First-principles data

1. pristine Cu(111), SiH3(NSi2H6) adsorbed on a full inhibitor layer of aniline (bound by aniline → C6H6N* + ½ H2; 5.4 per nm²), less one molecule per cell,, surface cell area 1.48 nm², p = 10 Pa: transition-state theory on optB88-vdW//r2SCAN+rVV10 (remark: not checked against measurements; with estimated vibrations) common logarithm of the fraction of sites occupied by the intact molecule at equilibrium at 250 °C, disregarding reactions -7.9